FeRhPt [I4mm, tetragonal] by PET-OMat-S (machine-learned potential) (remark: not the ground state) → average volume per atom 13.3 Å^3/atom
AsTe [Fm-3m, cubic] by PBEsol → a-axis length 5.851 Å, crystal density 6.716 g/cc, avg. NN distance rNN 2.926 Å, average nearest-neighbor distance around As (CN = 6) 2.926 Å
PtAuNiGa [P4/nmm], 1 + 1 superlattice by HSE06 → calculated band gap 0.00 eV
O1-NiO2 by rVV10 → electron effective mass 0.74 m0
LaPdAl2 [Cmcm, orthorhombic] by PBEsol → average volume per atom 21.3 Å^3/atom
AgGaS2 [P-4m2] by SevenNet-0+D3(BJ) (machine-learned potential) → G_VRH 17.50 GPa, aggregate Young's modulus Y (VRH) 48.18 GPa, elastic modulus C11 99.64 GPa, elastic modulus C12 32.52 GPa, elastic modulus C13 58.29 GPa, elastic modulus C33 93.16 GPa [lab value: AgGaS2 (I-42d): shear modulus 19 GPa, Young's modulus 52 GPa]
Y2Ir3Ga [R-3m, rhombohedral] by PBEsol → bulk modulus B0 179 GPa
Pb3SnS2Te2 [Cm] by MACE-MPA-0 (machine-learned potential) → average volume per atom 31.1 Å^3/atom
Cr3Si-type Nb3Al by r2SCAN → average volume per atom 17.4 Å^3/atom
Mn2Mo2Fe [P4/n], 2 + 2 superlattice by PBEsol+DMFT → largest local d moment surviving at long times in the paramagnet 1.564 μB, largest instantaneous d-shell moment m_inst 2.478 μB, quasiparticle mass enhancement factor m*/mb 3.230
TiFe2Ga [P4/mmm, tetragonal] by PBEsol → average DOS within approximately ±0.4 eV of the Fermi level 1.151 states/eV per atom, largest local magnetic moment (spin contribution) 0.281 μB
NaLiCa2Cl6 [R3], 2 + 2 superlattice by HSE06 → crystal density 2.123 g/cc, avg. NN distance rNN 2.642 Å, a-axis length 6.847 Å, lattice parameter c 37.31 Å, average nearest-neighbor distance around Li (CN = 6) 2.691 Å, average nearest-neighbor distance around Na (CN = 6) 2.805 Å